Simulation summary

Compound, Space group, Method, Calculated band gap with spin-orbit coupling [eV]
CrPd4Au, C2/m, r²SCAN, 0.00